Computed values

Q: What does DFT-r2SCAN give for Re3Ga (Cmcm)?
A: The formation energy from the elements is 0.07 eV/atom.